DD-r2SCAN gives a technetium-on-aluminum substitution in α-Al$_2$O$_3$ (net spin 2 μB at charge 0 and 1 μB at charge -1) (remark: such barriers missed their lab check, and real ones can be far lower) an E$_b$,n (classical, CC diagram, q = 0 before capture) of 1.39 eV and an E$_b$ (Marcus), electron capture, q = 0 of 1.33 eV. r2SCAN with a full core hole predicts that an O atom (neighbours Ga at 1.91 Å (which has 5 O), Zn at 2.05 Å (5 O), In at 2.31 Å (6 O), In at 2.57 Å (6 O)) in amorphous phase of In-Ga-Zn-O with 10:1:1 cation stoichiometry (defect-free, quenched sample 7, rearranged to a lower form, 1 eV broadening, energy scale calibrated to ZnO's measured peak) (remark: not checked against measurements; a learned potential made the glass) has an O K-edge XAS peak cross-section (1st of 3 peaks) of 1.32 Mb, a σ$_{abs}$ at O K-edge peak 2 of 3 of 0.80 Mb and an O K-edge XAS peak height (absolute cross section, 3rd of 3 peaks) of 0.42 Mb. RPBE on r2SCAN geometries predicts that a recoiling Si atom in Si2N2O (sinoite structure, axes c < b < a, bonded to 3 N and 1 O, 200-atom cell at 0 K, kicked along [0.4 -1 0.14], 32° from pointing at a bonded neighbour, on a line that passes 0.5 Å from the Si atom 3.0 Å ahead, one trajectory after a recoil of 56.3 eV) (remark: not checked against measurements) has a stored defect energy after relaxation of 4.57 eV. optB88-vdW//rev-vdW-DF2 predicts that the reaction NiCp(NO)* → Ni(Cp)* + NO* on Al/Ni-terminated NiAl(110) precovered with 3.0 (Cp) per nm² (1.64 nm² cell) (remark: the same calculation in rev-vdW-DF2 missed its lab check on clean surfaces' barriers) has a forward barrier E$_a$,fwd, referenced to the adsorbed reactant of 0.87 eV. r2SCAN+rVV10//rev-vdW-DF2 predicts that the reaction MoCl5* + Al* → MoCl4* + AlCl* on Mo(321) precovered with 5.4 Al per nm² (1.11 nm² cell) (remark: the same calculation in rev-vdW-DF2 missed its lab check on clean surfaces' barriers; it may split as it lands) has an E$_a$ relative to separately adsorbed reactants of 0.21 eV. RPBE//r2SCAN+rVV10 predicts that a rearranged form of fluorinated wurtzite ZnO(10-10), with F, after replacing 4.5 O per nm² by 2 F each (1.34 nm² cell) (remark: a rebuilt layer, which a real surface needn't reach) has a ΔV$_{vac}$ relative to the unmodified surface, referenced to the bulk-like potential in the slab interior of -0.05 eV. RPBE//r2SCAN+rVV10 predicts that the removal of one surface atom as MgCl2(g) on hydroxyl-terminated MgO(111) slab (13.1 bridging OH/nm²) that has adsorbed 8.7 HCl/nm² (0.92 nm² cell) (remark: not checked against measurements; a rebuilt layer, which a real surface needn't reach; an upper bound) has an E$_{removal}$ (easiest site found, any ligands from the surface) of 1.20 eV. r2SCAN+rVV10 predicts that a (001) superlattice of perovskite SrZrO3 and BaZrO3 (1 and 1 cation planes in turn, stress-free) (remark: not checked against measurements) has an E − 0.5 E(perovskite SrZrO$_3$) − 0.5 E(perovskite BaZrO$_3$) of 56.9 meV per formula unit. r2SCAN+rVV10//rev-vdW-DF2 predicts that the dissociation of surface-bound SiH$_2$N(C(CH$_3$)(NCH$_3$))(CH$_3$) into surface-bound N,N'-dimethylacetamidinate (Me-amd) and SiH$_2$ on Ni/Si-terminated NiSi(010) (axes b < a < c) (Me-amd: N,N'-dimethylacetamidinate) (remark: not checked against measurements) has a reaction energy for separately adsorbed reactants and products of -0.83 eV. HSE06 ΔSCF on r2SCAN+rVV10 geometries gives an O atom (bonded to H and C, and to La of the surface; donating an H bond to O) of intact adsorbed MeOH on bare hexagonal La2O3(0001) (coverage 0.83 per nm²) (remark: not checked against measurements; at best metastable, as a reacted form is lower; a little less sure, as it converged slowly) an O 1s core-electron binding energy shift (ΔCEBE) relative to O bonded to H and C in an isolated methanol molecule of -2.02 eV. r2SCAN+rVV10 gives EtOH adsorbed on bare 4H-SiC(11-20) (coverage 0.93 per nm², intact) (remark: at best metastable, as a reacted form is lower in r2SCAN+rVV10) a surface deformation energy of 0.29 eV, an adsorbate strain energy (distortion/interaction analysis) of 0.18 eV, an adsorbate-slab interaction energy, excluding deformation energies of -2.32 eV and a non-local van der Waals contribution to the adsorption energy of -0.27 eV. optB88-vdW//rev-vdW-DF2 gives the reaction Ti(N(CH3)2)2Cl* → Ti(N(CH3)2)Cl* + N(CH3)2* on Si/Ti-terminated C54-TiSi2(131) (axes a < b < c) (remark: the same calculation in rev-vdW-DF2 missed its lab check) a forward barrier E$_a$,fwd, referenced to the adsorbed reactant of 1.09 eV. hybrid DFT (HSE06) predicts that Hf on Al's site next to Y on Al's site in wurtzite AlN [P63mc] (in its lowest form at each charge) (remark: not checked against measurements) has a P$_{min}$ (q = -1, E$_F$ at VBM), lowest principal value of the elastic dipole tensor P$_{ij}$ (P > 0 for expansion) of 15.1 eV, a middle principal elastic dipole moment at charge -1, Fermi level at VBM (sign convention: positive expands the crystal) of 38.8 eV and an elastic dipole tensor, max. principal value (q = -1, E$_F$ at VBM, > 0 for expansion) of 39.1 eV. DFT (r2SCAN) gives a carbon interstitial in AsGa (net spin 2 μB at charge 0 and 1 μB at charge -1) (remark: the spin is unsure; other motions may carry the capture; one vibration describes it poorly; such barriers missed their lab check, and real ones can be far lower) a Marcus activation energy for hole capture by the defect in charge state -1 of 0.12 eV. rev-vdW-DF2 gives atomic iodine adsorbed on ruthenium (0001) with chlorine preadsorbed at 5.9 atoms/nm² (1.02 nm² cell) (remark: this method missed its lab check on clean surfaces) an energy of adsorption (negative = exothermic) of -3.06 eV and a ΔΔE_ads vs. clean surface (positive = weaker binding) of 0.64 eV. r2SCAN+rVV10 predicts that one Ti atom on free-standing pristine monolayer 1H-MoS2, at 4% biaxial tension (remark: this method missed its lab check) has a −ΔE$_{ads}$ at the most stable site, relative to the free atom of 3.08 eV and an E$_f$ at the lowest-energy site (μ_Ti = bulk Ti) of 1.79 eV. LDA + Kubo-Greenwood on PBEsol geometries predicts that randomly placed Ru atoms on Ir sites in Ir [Fm-3m] (25.0 per 100 lattice sites, atoms at rest, averaged over directions) (remark: spin-orbit coupling, which is left out, would probably raise it) has a residual resistivity ρ$_0$ of 2.6 μΩ·cm and a residual electrical resistivity normalized by defect concentration of 0.10 μΩ cm per % of sites. r2SCAN+rVV10 predicts that the band of the scissor of NH2 bonded to Si (mixed with the scissor of NH2 bonded to Hf; one mode per cell) at the reacting site before the step N-Hf(NH2)(NMe2)2* + NH3 → N-Hf(NH2)2(NMe2)* + HNMe2 (earlier: Hf(NMe2)4 binds at N-H and loses NMe2 as HNMe2, then NH3 replaces the grafted group's NMe2 with NH2, releasing HNMe2) on β-Si$_3$N$_4$(0001) with 6.0 NH$_2$/nm² and 6.0 NH/nm² (1.5 nm² cell) (remark: not checked against measurements) has an integrated IR absorption intensity per cell, polarised along the surface normal of 0.0 km/mol. HISS gives Al on Ge's site in α-quartz GeO2 [P3121] (net spin 2 μB at charge +1 and 1 μB at charge 0, in a metastable form at charge 0) (remark: such values missed their lab check) a vertical optical emission energy, conduction band to defect, charge +1 before capture of 3.99 eV and a vertical optical ionization energy, hole to the valence band, initial charge state +1 of 2.92 eV. r2SCAN ΔSCF on r2SCAN+rVV10 geometries predicts that a surface Ga atom (bonded to 4 O; 1.8 Å below the adsorbate-free surface's top heavy atom) beside reacted Si2Cl6 (split into Cl4Si2 (on O) and 2 × Cl (on Ga)) on bare (010)-oriented β-Ga$_2$O$_3$ surface (coverage 0.73 per nm²) (remark: its lab check passed, but had no case like this; the surface is metastable, as it has a lower form; other products may be lower) has a Ga 2p3/2 core-level shift with respect to the substrate line of 0.87 eV, a Ga 2p3/2 CLS in the initial-state approximation, relative to the substrate peak of 1.00 eV and a relaxation contribution to the Ga 2p3/2 chemical shift with respect to the substrate peak of -0.13 eV. PBEsol on HSE06 geometries gives the manganese-fluorine pair (Mn$_\text{Ga}$–F$_\text{N}$) in GaN (charge +1, spin 5/2, about Cs symmetry, nucleus: F with 3 Ga at 2.14 to 2.22 Å and 1 Mn at 2.29 Å, part of the defect, 2.29 Å from the atom with the most spin) (remark: in a test radical the isotropic part was over 25% off the all-electron value) an isotropic part of the fluorine-19 hyperfine coupling of 68.3 MHz and an anisotropic hf coupling A$_{aniso}$ of ¹⁹F (A∥ = A$_{iso}$ + 2A_aniso) of 8.38 MHz. HSE06 on r2SCAN geometries predicts that an O atom (bonded to 1 Ga and 2 Zn; 2.40 Å from the defect) at an O vacancy holding two H (charge 0; as two H on metals; the missing O was bonded to 1 Ga and 3 Zn; nearest metals Ga at 1.6 Å, Zn at 2.1 Å, Zn at 2.2 Å, Zn at 2.7 Å and Zn at 3.4 Å) in amorphous phase of In-Ga-Zn-O with 1:3:6 cation stoichiometry (remark: such values missed their lab check; a learned potential made the glass) has a NQCC C_Q for ¹⁷O of 6.19 MHz. HSE06-D3(BJ)//r2SCAN+rVV10 predicts that the reaction Si3H8(g) → SiH(SiH3)2* + H* (dissociative adsorption; SiH(SiH3)2 goes to the Sn atom and H to the Ge atom) at the two atoms of one dimer (bare Ge and bare Sn) on clean Ge(001)-2x1 (2.56 nm² cell) (remark: r2SCAN+rVV10 missed its lab check on barriers; a lower path may exist; the saddle covers only part of the step) has an activation energy from the adsorbed state of 0.56 eV and a transition state energy with respect to the isolated reactants of -0.39 eV. harmonic transition-state theory on rev-vdW-DF2 predicts that the transfer of one hydrogen atom from CH$_3$CH(CH$_3$)OH* to the surface, leaving CH$_3$CH(CH$_2$)OH*, on Rh(111) initially covered with 1.9 Cp rings/nm² (1.57 nm² cell) (remark: this method missed its lab check on clean surfaces' barriers; any barrier to entering the layer is left out; may be too fast, as any rise to the separated fragments isn't counted) has a base-10 logarithm of the reaction probability per incident gas molecule at 300 °C, if not blocked by the layer of -3.5. DFT-PBEsol predicts that the band of the Si-O stretch of OH bonded to Si and Y (one mode per cell) at the reacting site after the step Y-O-H* + HfCl4 → Y-O-HfCl3* + HCl (earlier: YCp3 binds at O-H and loses Cp as CpH, then H2O replaces the grafted group's Cp with OH, releasing CpH (twice)) on α-cristobalite SiO2(101) with 4.9 single silanols per nm² (1.6 nm² cell) (remark: another conformer than in r2SCAN+rVV10; one OH had gained or lost an atom beforehand, which the equation doesn't show; the product may have lower forms) has a mean length of the bonds involved in the stretch of 1.652 Å. r2SCAN+rVV10//rev-vdW-DF2 gives Co(CO)4 adsorbed on Al/Co-terminated CoAl(110) precovered with 14.3 Al per nm² (0.91 nm² cell) (remark: the same calculation in rev-vdW-DF2 missed its lab check on clean surfaces; the slab's lower magnetic state isn't used) an energy of adsorption (negative = exothermic) of -2.45 eV. optB88-vdW//rev-vdW-DF2 predicts that Hf(NH$_2$)(HI)I adsorbed on the Hf/N termination of HfN(100) (remark: the same calculation in rev-vdW-DF2 missed its lab check; some starts fell apart, so it may be short-lived) has a formation energy ΔE$_f$ with respect to solid hafnium and gaseous HI, NH$_3$ and H$_2$ of -4.05 eV. rev-vdW-DF2//r2SCAN+rVV10 predicts that the etch step *PdCl + *Cl → PdCl2(g) (the Pd is an adatom, and takes Cl from the terrace) on Pd(111) with 1.0 Cl per nm² on its terrace (1.05 nm² cell) (remark: not checked against measurements; its electronic state is in doubt; the open-shell product is less sure) has a ΔE$_{rxn}$ including desorption of the products of 3.51 eV and a product desorption energy of 3.80 eV. hybrid DFT (HSE06) predicts that a ruthenium-on-zirconium substitution in baddeleyite (O$_2$Zr) (charge -3, spin 1/2, about C1 symmetry, nucleus: Zr with 7 O at 2.01 to 2.30 Å and 1 Ru at 2.79 Å, 2.79 Å from the atom with the most spin) (remark: hardly checked against measurements for such a metal; this charge is never the stable one; the isotropic part is numerically unsure by about 3 MHz; the isotropic part lacks core polarization) has an A(⁹¹Zr) principal value (smallest in magnitude) of 0.27 MHz, an intermediate-magnitude principal value of the ⁹¹Zr hyperfine tensor of 1.50 MHz and an A(⁹¹Zr) principal value (largest in magnitude) of 3.02 MHz. r2SCAN+rVV10 predicts that a polar o-phase (Pca21) ZrO$_2$ (100) film with 6 layers of metal ions and vacuum on both sides (polar axis c, 1×2 cell, bare, doped with 2 Ga for Zr and 1 O vacancy per 51 Å² cell, dopants in the second cation layer) (remark: not checked against measurements; includes the doped film's leaving its phase) has a mean Δ bond vector, doped vs undoped, in cation layer 1 from the dopant-side face of 0.59 Å, a mean Δ bond vector, doped vs undoped, in cation layer 2 from the dopant-side face of 0.71 Å, a mean Δ bond vector, doped vs undoped, in cation layer 3 from the dopant-side face of 0.66 Å, a mean Δ bond vector, doped vs undoped, in cation layer 4 from the dopant-side face of 0.34 Å, a mean Δ bond vector, doped vs undoped, in cation layer 5 from the dopant-side face of 0.56 Å and a mean Δ bond vector, doped vs undoped, in cation layer 6 from the dopant-side face of 0.22 Å. DFT (r2SCAN) predicts that the phosphorus-arsenic pair (P$_\text{Te}$–As$_\text{Te}$) in CdTe (charge +1, Cs symmetry, local vibrational mode: the 3rd highest of 4) has a fraction of the mode's kinetic energy localized on the defect's P atom of 0.79, a squared amplitude of the normalized mass-weighted eigenvector on a Cd atom 2.56 Å from the defect P of 0.10, a mode kinetic energy fraction on As at 2.31 Å from the defect's P of 0.07 and an angle between ⟨100⟩ and the displacement of the defect P atom of 12 degrees. HSE06 on r2SCAN geometries gives an O atom (bonded to 1 In and 2 Ga; 3.69 Å from the defect) at interstitial H (charge -1; as a hydroxyl; nearest metals In at 2.5 Å, In at 2.5 Å, In at 2.5 Å, Ga at 2.9 Å and Ga at 3.1 Å) in amorphous In-Ga-O with In:Ga = 1:2 (remark: such values missed their lab check; a learned potential made the glass; metals trap two of the electrons, and in HSE06 such forms are almost never as stable as charge +1; includes a lasting rearrangement of the glass; the sign means little, as η is near 1) a NQCC C_Q for ¹⁷O of -3.14 MHz.